a-SiO₂ with an OH site density of 4.1 sites/nm², reaction O-[C6H12BO2]* + MoO2Cl2 → O-MoOCl2(O[C6H12BO2])* at a full inhibitor layer of pinacolborane (bound by HBpin + H* → BC6H12O2* + H2; 2.8 per nm²), less one molecule per cell,, 1.45 nm² slab cell, gas phase at 10 Pa by transition-state theory on optB88-vdW//r2SCAN+rVV10 (remark: not checked against measurements; one patch of a glass that a learned potential made; the slab has a lower form; with estimated vibrations) => log10 of the rate constant of the reaction from the adsorbed state in s⁻¹ (400 °C) 0.4